{"formula": "La2S2Te", "sg": "I4/mmm", "case": "at 2 GPa", "xc": "GGA-PBEsol", "lowest optical phonon at the zone centre (negative if imaginary) [cm⁻¹]": 38.45}
{"formula": "SbVBr8", "sg": "P2", "xc": "PBE+D3(BJ)", "lowest optical phonon at the zone centre (negative if imaginary) [cm⁻¹]": -38.09}
{"formula": "Ni3Sb", "sg": "Pm-3m", "xc": "SevenNet-0 (machine-learned potential)", "lowest optical phonon at the zone centre (negative if imaginary) [cm⁻¹]": 106.8}
{"formula": "In2SeS", "sg": "R3m", "xc": "PBE+D3(BJ)", "lowest optical phonon at the zone centre (negative if imaginary) [cm⁻¹]": 41.52}
{"formula": "InGa2Al2N5", "sg": "R3m", "xc": "PET-OMat-S (machine-learned potential)", "lowest optical phonon at the zone centre (negative if imaginary) [cm⁻¹]": 71.64}
{"formula": "rock-salt LiH", "case": "uniaxial [110] strain of -1.5%", "xc": "MACE-MPA-0 (machine-learned potential)", "lowest optical phonon at the zone centre (negative if imaginary) [cm⁻¹]": 647.3}
{"formula": "ZnTe", "sg": "P6422", "case": "biaxially strained by +2.25% in the (0001) plane", "xc": "bond-order (force field)", "remark": "doubtful: it relaxed to a cell whose proportions differ from the given one's by over 8%", "lowest optical phonon at the zone centre (negative if imaginary) [cm⁻¹]": 42.65}
{"formula": "fluorite TiO2", "case": "external pressure of 6 GPa", "xc": "GGA-PBE", "remark": "doubtful", "lowest optical phonon at the zone centre (negative if imaginary) [cm⁻¹]": 40.34}
{"formula": "2H-WS2", "xc": "rVV10", "lowest optical phonon at the zone centre (negative if imaginary) [cm⁻¹]": 24.51}
{"formula": "Cu3Ga", "sg": "Pm-3m", "xc": "SevenNet-0 (machine-learned potential)", "lowest optical phonon at the zone centre (negative if imaginary) [cm⁻¹]": 114.8}
{"formula": "ZrNbCN", "sg": "P4/mmm", "xc": "PET-MAD-S 1.6 (machine-learned potential)", "lowest optical phonon at the zone centre (negative if imaginary) [cm⁻¹]": 170.8}
{"formula": "Fe3CoPt3", "sg": "Cm", "xc": "EAM (force field)", "lowest optical phonon at the zone centre (negative if imaginary) [cm⁻¹]": 76.57}
{"formula": "RuSi2", "sg": "Fm-3m", "case": "on the lattice of CoSi2", "xc": "SevenNet-0 (machine-learned potential)", "lowest optical phonon at the zone centre (negative if imaginary) [cm⁻¹]": 318.9}
{"formula": "Zn6S2SeTe3", "sg": "Cm", "xc": "SevenNet-0 (machine-learned potential)", "lowest optical phonon at the zone centre (negative if imaginary) [cm⁻¹]": 40.23}
{"formula": "Ba2OS", "sg": "R-3m", "case": "(0001) biaxial strain, ε∥ = +2%, ε⊥ = 0", "xc": "GGA-PBEsol", "lowest optical phonon at the zone centre (negative if imaginary) [cm⁻¹]": 60.68, "mean electronic relative permittivity": 4.824, "long-wavelength refractive index (mean over directions)": 2.196, "birefringence (extraordinary less ordinary index)": 0.002}
{"formula": "HfTiS4", "sg": "I-4m2", "xc": "MACE-MPA-0 (machine-learned potential)", "lowest optical phonon at the zone centre (negative if imaginary) [cm⁻¹]": -143.0}
{"formula": "K2PtC2", "sg": "P-3m1", "case": "biaxially strained by +1.5% in the (11-20) plane", "xc": "PET-OMat-S (machine-learned potential)", "lowest optical phonon at the zone centre (negative if imaginary) [cm⁻¹]": 46.37}
{"formula": "MoSeTe", "case": "sheet, +4.8% biaxial strain in its plane", "xc": "MACE-MPA-0 (machine-learned potential)", "lowest optical phonon at the zone centre (negative if imaginary) [cm⁻¹]": 119.3}
{"formula": "Al4AsP3", "sg": "P-43m", "case": "biaxially strained by -0.75% in the (111) plane", "xc": "GFN1-xTB (tight binding)", "lowest optical phonon at the zone centre (negative if imaginary) [cm⁻¹]": 95.21}
{"formula": "BaTiTe2H2", "sg": "Pmm2", "case": "biaxially strained by +0.75% in the (100) plane", "xc": "SevenNet-0 (machine-learned potential)", "lowest optical phonon at the zone centre (negative if imaginary) [cm⁻¹]": -133.6}
{"formula": "SrAl4", "sg": "I4/mmm", "case": "biaxially strained by -0.8% in the (100) plane", "xc": "DFT-LDA", "lowest optical phonon at the zone centre (negative if imaginary) [cm⁻¹]": 48.02}
{"formula": "CuZn2O3", "sg": "P3m1", "xc": "vdW-DF-C09", "lowest optical phonon at the zone centre (negative if imaginary) [cm⁻¹]": 64.77}
{"formula": "LiBO2", "sg": "P21/c", "case": "external pressure of 6 GPa", "xc": "GGA-PBEsol", "lowest optical phonon at the zone centre (negative if imaginary) [cm⁻¹]": 143.9, "mean electronic relative permittivity": 2.918, "long-wavelength refractive index (mean over directions)": 1.708}
{"formula": "Hg3ZnSeTe3", "sg": "R3m", "xc": "Stillinger-Weber (force field)", "lowest optical phonon at the zone centre (negative if imaginary) [cm⁻¹]": 29.22}
{"formula": "ScInN2", "sg": "P4/mmm", "xc": "SevenNet-l3i5+D3(BJ) (machine-learned potential)", "lowest optical phonon at the zone centre (negative if imaginary) [cm⁻¹]": 150.0}
{"formula": "graphite (C)", "sg": "P63/mmc", "case": "biaxially strained by +1% in the (0001) plane", "xc": "DFT-LDA", "lowest optical phonon at the zone centre (negative if imaginary) [cm⁻¹]": 44.15}
{"formula": "wurtzite CdSe", "xc": "GGA-PBEsol", "lowest optical phonon at the zone centre (negative if imaginary) [cm⁻¹]": 29.81}
{"formula": "Ta2NbN3", "sg": "P3m1", "xc": "PET-OMat-S (machine-learned potential)", "lowest optical phonon at the zone centre (negative if imaginary) [cm⁻¹]": -35.38}
{"formula": "MgZnNF", "sg": "P-6m2", "case": "biaxially strained by -1% in the (0001) plane", "xc": "GGA-PBEsol", "lowest optical phonon at the zone centre (negative if imaginary) [cm⁻¹]": 135.8}
{"formula": "Pt2GeSi2", "sg": "I4/mmm", "xc": "MACE-MPA-0 (machine-learned potential)", "remark": "doubtful: it relaxed to a cell whose proportions differ from the given one's by over 8%", "lowest optical phonon at the zone centre (negative if imaginary) [cm⁻¹]": -41.71}
{"formula": "Al5InN6", "sg": "P31m", "case": "biaxially strained by +3% in the (0001) plane", "xc": "PET-OMAD-S (machine-learned potential)", "lowest optical phonon at the zone centre (negative if imaginary) [cm⁻¹]": 167.6}
{"formula": "AlB2P2As", "sg": "I-4m2", "xc": "GGA-PBE", "lowest optical phonon at the zone centre (negative if imaginary) [cm⁻¹]": 152.0}